r2SCAN+rVV10 predicts that tetragonal Cs3Sr2F7 [I4/mmm] has a mean atomic volume of 22.4 Å³ per atom.
r2SCAN predicts that TiWReAu [P4/nmm] has a net magnetic moment μ of 0.00 Bohr magnetons per atom.
r2SCAN predicts that monoclinic osmium digermanide [C2/m] has a formation energy per atom of -0.06 eV/atom.
r2SCAN predicts that the (11-1) surface of NaLiBa3Ca5B6N12 [Cm] (remark: may be polar) has a surface energy γ of 1.18 J m⁻².
HSE06 predicts that chalcopyrite ZnSiAs2 [I-42d] has a theoretical bandgap energy of 1.78 eV. As measured, it has a band gap of 1.7 eV (chalcopyrite, 300 K, direct).
r2SCAN gives orthorhombic VIr4Zn3 [Pmmn] a formation energy per atom of -0.37 eV/atom.
r2SCAN+rVV10 predicts that Ti2MoHg [P4/mmm] has a mean atomic volume of 16.9 Å³ per atom.
r2SCAN predicts that monoclinic TlMg4In7S16 [P2/m] has a net magnetic moment μ of 0.00 Bohr magnetons per atom.
HSE06 gives trigonal ThB2O5 [P3_121] a theoretical direct band gap of 6.81 eV.
HSE06 gives InGeSiAs [I212121] a theoretical bandgap energy of 0.87 eV.
r2SCANh gives monoclinic Cs3GaSe3 [C2/m] a mean atomic volume of 39.6 Å³ per atom.
PBEsol predicts that the (110) surface plane of monoclinic ZnReSiO2N2 [Cm] (remark: may be polar) has a surface energy γ of 1.82 J m⁻².
r2SCAN+rVV10 gives trigonal K3Na3Bi7Te14 [P3m1] a net magnetic moment μ of 0.00 Bohr magnetons per atom.
r2SCAN predicts that rhombohedral ZnHfZrN3 [R3m] (remark: the magnetic order is undecided) has a site magnetic moment (max.) of 0.28 μ_B, a magnetization of 0.14 T, an absolute DOS spin polarization at EF of 61 % and a ferromagnetic stabilization energy relative to the lowest competing magnetic order of 3 meV per magnetic atom.
r2SCAN gives the (10-2) surface plane of monoclinic CdIn3GeN5 [P2_1] an ionization potential of 5.19 eV.
r2SCAN+rVV10 predicts that CoZn3 [I4/mmm] has a site magnetic moment (max.) of 1.34 μ_B, a magnetization of 0.00 T, an absolute DOS spin polarization at EF of 0.00 % and a ferromagnetic stabilization energy relative to the lowest competing magnetic order of -10 meV per magnetic atom.